First-principles data

r2SCAN gives beta-Mn-type Al2Mo3C(001) surface (slab thickness = 5.1 Å) a theoretical band gap of 0.00 eV. When bulk Al2Mo3C (β-Mn type, P4332) is measured, the band gap is 0 eV (a metal, no gap).
optB86b-vdW predicts that Ga2PtRh3 (P2/m) has a density of states within about 0.4 eV of the Fermi level of 0.715 states/eV per atom.
SOGGA predicts that Fe substituting for Mn in MnCo2Ge (Fm-3m) (1 in 8) has a density of states within about 0.4 eV of the Fermi level of 0.414 states/eV per atom, a net spin moment of the cell of 41 μB and a largest spin moment on one atom of 3.056 μB.
MACE-MPA-0 (machine-learned potential) predicts that Ag5PdBa6 (Cmmm) has a shear modulus (Hill average) of 10.99 GPa, a Young's modulus (Hill average) of 28.13 GPa, a Poisson's ratio (Hill average) of 0.280, a longitudinal speed of sound in a polycrystal of 2.464 km/s, a transverse speed of sound in a polycrystal of 1.362 km/s and an elastic Debye temperature of 139.0 K.
MACE-MPA-0 (machine-learned potential) gives a neutral Bi vacancy (site 1 of 2) in Pd3Bi (Pmma) (32-atom cell, Bi-rich) a defect formation energy of 2.57 eV.
HSE06 predicts that O substituting for N (site 2 of 8) in YSc3In4N8 (R3m) (12.5% O) has a theoretical widest gap near the Fermi level of 0.580 eV and a theoretical gap between filled and empty levels of 0.000 eV.
r2SCAN predicts that the (110) surface of Mn2FePdNi2 (P4mm) (5.8 Å film) has a net moment of 2.21 μB/atom.
r2SCAN0 predicts that a neutral selenium vacancy defect in ordered PbS0.2Se0.4Te0.4 (Immm) (cell size N_atoms = 30) has a theoretical widest gap near the Fermi level of 0.882 eV and a theoretical gap between filled and empty levels of 0.882 eV.
LMBJ gives TlHg2LiS4 (I-42m) a theoretical widest gap near the Fermi level of 1.385 eV and a theoretical gap between filled and empty levels of 1.385 eV.
SCAN+rVV10 predicts that a neutral P-on-As antisite (site 3 of 5) in In2Al5P2As5 (Cm) (42-atom cell, from the pure elements) (remark: doubtful: it includes the strain energy of another functional's geometry) has a defect formation energy of -0.19 eV.
PBEsol predicts that InBi3Se6 (P21/m) has a lattice constant a of 11.80 Å, a lattice constant b of 4.134 Å, a lattice constant c of 12.54 Å, a density of 6.753 g/cm³, a mean distance to the nearest neighbour of 2.705 Å and a β of the conventional cell of 102.2 °.
BEEF-vdW predicts that GaNi2Sc3(110) surface (P4/mmm) (slab thickness = 6.7 Å) has a density of states within about 0.2 eV of the Fermi level of 0.746 states/eV per atom.
PBEsol+SOC predicts that a neutral fluorine vacancy defect (site 1 of 4) in InNH5OF4 (P-1) (cell size N_atoms = 24) has a net spin moment of the cell of 0.959 μB, a largest spin moment on one atom of 0.330 μB and a largest orbital moment on one atom, in size of 0.003 μB.
PBEsol+DMFT predicts that Mo substituting for Hf (13-fold site) in Hf6CoGa2 (P-62m) (8.33% Mo) has a largest lasting moment of a d shell in the paramagnet of 0.149 μB and a largest instantaneous moment of a d shell of 1.839 μB.
PBEsol gives a neutral copper interstitial defect in VInCaF6 (P312) (cell size N_atoms = 27) a largest shift of a host atom of 0.600 Å.
PET-OMAD-S (machine-learned potential) predicts that a neutral niobium vacancy defect (site 1 of 2) in Nb3Sr4O10 (I4/mmm) (34-atom supercell, referenced to the pure elements) has a defect formation energy of 2.91 eV.
HSE06 gives manganese incorporated on the niobium sublattice in RhNb (P4/mmm) (sublattice concentration 1/16) a density of states within about 0.4 eV of the Fermi level of 0.550 states/eV per atom.
HSE06 predicts that a neutral boron vacancy defect (next to 3 As and 1 Sb) in B6P2AsSb3 (P3m1) (cell size N_atoms = 48) (remark: doubtful) has a net spin moment of the cell of 0.500 μB and a largest spin moment on one atom of 0.037 μB.
PBEsol gives In2AlGaSe6 (P1) a hole mass (harmonic mean over directions) of 0.296 m_e, a shear modulus (Hill average) of 16.19 GPa, a Young's modulus (Hill average) of 40.93 GPa, a highest zone-centre vibration of the computed cell of 382.6 cm⁻¹, an energy of mixing from InGaSe3 and InAlSe3 in the Cc structure of 0.414 meV/atom and a Poisson's ratio (Hill average) of 0.264.
r2SCAN predicts that In substituting for Ir in Ti3IrO (I4/mcm) (1 in 8) has a lattice constant a of 5.695 Å, a lattice constant c of 8.379 Å, a mean distance from the doped site to its 8 nearest neighbours of 2.888 Å and a change in volume per atom of 1.116 %.
HSE03 gives the (010) surface of Pb4SnSTe4 (Cm) (9.1 Å film) (remark: doubtful: it includes the strain energy of another functional's geometry) a surface energy of 0.20 J/m2.
HSE06@PBE predicts that Bi2AgS3Cl(010) surface (P21/m) (slab thickness = 9.9 Å) has an electron affinity of 3.85 eV.
r2SCAN gives Ir4MgZnAl2 (I4/mmm) a volume of 13.7 Å³/atom.
r2SCAN+D3(BJ) gives Bi substituting for Se in Cu2CdSnS2Se2 (Fmm2) (1 in 8) a substitution energy of 1.96 eV.